DFT results

Task: estimate the GGA-PBEsol result for the Co4Ni3 (110) surface [Immm] (t_film = 8.0 Å).
Answer: magnetic moment per atom 1.27 μ_B/atom

Q: What does rVV10 give for a sheet of TiMnS4 [P2/m] (1 layer)?
A: The magnetic moment per atom is 0.49 μ_B/atom.

Task: estimate the GGA-PBEsol result for the (110) surface of CrPt5 [P4/mmm] (5.7 Å film) (remark: doubtful: the cells may differ in a second way, such as a distortion that only some of them made, so their differences needn't come from the stated change).
Answer: magnetic moment per atom 0.18 μ_B/atom

Q: What does HSE06+D3(BJ) give for a sheet of MnFeS2 [P-4m2] (1 layer)?
A: The magnetic moment per atom is 1.75 μ_B/atom.

Q: What does HSE give for YMoO3 [Pnma] (remark: not the ground state)?
A: The magnetic moment per atom is 0.60 μ_B/atom.

Q: What does r²SCAN give for MnFe4Ni5 [P4/m]?
A: The magnetic moment per atom is 1.87 μ_B/atom.

Q: What does DFT-LDA give for a (110) film of VRu (about 8 Å thick, with Cu for the outermost Ru)?
A: The magnetic moment per atom is 0.53 μ_B/atom.

Task: estimate the GGA-PBEsol result for Zr5Ti3Co2Ag6 [I4mm].
Answer: magnetic moment per atom 0.10 μ_B/atom

Q: What does r2SCAN+rVV10 give for Fe5O8 [C2/m]?
A: The magnetic moment per atom is 1.38 μ_B/atom.

Q: What does r²SCAN give for the Li2TlMnBr6 (100) surface [P-1] (t_film = 10.4 Å)?
A: The magnetic moment per atom is 0.40 μ_B/atom.

Task: estimate the HSE result for the Mn3Ge (10-11) surface [P6_3/mmc] (t_film = 15.0 Å).
Answer: magnetic moment per atom 2.57 μ_B/atom

Q: What does MS-PBEl give for RuCoCu2Al5 [Imm2]?
A: The magnetic moment per atom is 0.18 μ_B/atom.